* VPt5 in P4/mmm: MACE-MPA-0 (machine-learned potential) (remark: without LO-TO splitting) maximum zone-center phonon frequency (no LO-TO splitting) 241 cm^-1
* MgCu4Te2Se3 in P1: PBEsol volume 22.7 A^3/atom
* hexagonal Nb₂Ni in P6₃/mmc, no. 194: LDA average DOS within approximately ±0.2 eV of the Fermi level 1.357 states/eV per atom
* tetragonal CuZn₂AlSe₄ in I-42m, no. 121: PET-OMat-S (machine-learned potential) K0 60 GPa
* TiAu5 in Cmmm: vdW-DF-C09 (remark: doubtful: it includes the strain energy of another functional's geometry) enthalpy of formation -0.16 eV atom⁻¹
* MgScAuCu in F-43m, on the lattice of MgScIrCu: HSE06 calculated Eg 0.00 eV
* triclinic KI₂ in P-1, no. 2: r²SCAN maximum phonon frequency at Γ (simulation cell) 164.4 cm^-1
* tetragonal LaPdAs in I4₁md, no. 109: SevenNet-l3i5 (machine-learned potential) (remark: without LO-TO splitting) maximum zone-center phonon frequency (no LO-TO splitting) 176 cm^-1
* monoclinic Ca₂O₂BrCl in C2/m, no. 12: optB88-vdW (remark: doubtful) electron effective mass 1.42 m₀
* rhombohedral CdZn₃O₄ in R3m, no. 160: TPSS (remark: doubtful: it includes the strain energy of another functional's geometry) enthalpy of formation -1.28 eV atom⁻¹
* tetragonal Cu₂MgSiTe₄ in I-4, no. 82: HSE06 calculated Eg 1.53 eV
* IrCo2Al3 in Cmmm: r²SCAN calculated Eg 0.00 eV
* MnAu5 in P-62m, at 9 GPa: TM volume 15.9 A^3/atom
* tetragonal LaRu₂GeP in I4mm, no. 107, under biaxial strain of +2% in the (001) plane, other dimensions fixed: PBEsol+DMFT largest paramagnetic-state d-shell local moment at long times 0.055 μB, largest equal-time local magnetic moment of any d shell 1.463 μB, quasi-particle mass in units of the bare band mass 1.071
* wurtzite CdS in P63mc, +1% uniaxial strain along [0001]: r²SCAN strain energy per atom 0.512 meV/atom, σ (uniaxial, tension positive) 0.654 GPa
* trigonal BaCd₂O₃ in P-3m1, no. 164: PBEsol enthalpy of formation -1.50 eV atom⁻¹
* monoclinic Zn₄TeSe₃ in Cm, no. 8: Stillinger-Weber (force field) arithmetic mean of the Voigt and Reuss shear moduli 11.36 GPa, isotropic Young's modulus in the Voigt–Reuss–Hill (VRH) scheme 32.00 GPa, maximum phonon frequency at Γ (simulation cell) 337.2 cm^-1, energy of mixing ΔE_mix (reference states: ZnSe and ZnTe, both in space group I4/m) 5.716 meV/atom, Poisson's ratio (Hill) 0.408, longitudinal acoustic velocity (polycrystalline average) 4.230 km/s
* monoclinic BaSr₂CaSe₄ in P2/m, no. 10: AM05 volume 30.6 A^3/atom
* tetragonal BeZnTe₂ in P-4m2, no. 115: r²SCAN (remark: doubtful: two programs disagree under PBEsol) κl,avg (300 K) 19.84 W/mK, κL perpendicular to c at room temperature 21.05 W/mK, average lattice thermal conductivity of the isotopically pure crystal at room temperature 21.86 W/mK
* cubic Sc₂RuAl in Fm-3m, no. 225: TPSS average DOS within approximately ±0.2 eV of the Fermi level 0.554 states/eV per atom, average Fermi velocity 4.607 10⁵ m/s
* cubic TiPd₇ in Fm-3m, no. 225, +3% biaxial strain parallel to (001): r²SCAN lowest zone-center optical phonon frequency (negative if imaginary) -38.84 cm^-1
* rhombohedral copper indium selenide in R3m, no. 160: TM calculated Eg 0.00 eV; vs experimental value: CuInSe2 (chalcopyrite, I-42d): band gap 1.02 eV (approximate)
* orthorhombic InAlGa₂As₄ in Amm2, no. 38: r²SCAN enthalpy of formation -0.46 eV atom⁻¹
* trigonal Ga₃Al₂BAs₆ in P3m1, no. 156, -0.8% biaxial strain parallel to (0001): LDA volume 20.6 A^3/atom